At the PBEsol level, cesium hexafluorostannate in P-3m1, No. 164 shows a bulk elastic modulus of 27 GPa.
At the PBEsol level, HgMg3S2Se2 in P3m1 shows a bulk elastic modulus of 53 GPa.
According to PET-MAD-S 1.6+D3(BJ) (machine-learned potential), WMoO4 in P-3m1, No. 164 has a bulk elastic modulus of 90 GPa.
In experiments on PbTiO3 (tetragonal perovskite, P4mm), the bulk modulus is 82.4 GPa (powder, 298 K, Birch-Murnaghan fit, K0' fixed at 4, diamond-anvil X-ray diffraction). At the PBE level, cubic PbTiO3 in Pm-3m (started as Pm-3m) shows a bulk elastic modulus of 172 GPa.